Calculated properties

*SiHCl → *SiCl + *H over Mo(111) / harmonic transition-state theory on RPBE//rev-vdW-DF2 (remark: only an estimate, as no saddle converged; a reactant or product has no intact minimum) / log10 of the backward rate constant in s⁻¹ (300 °C, per site at unit coverages) 3.2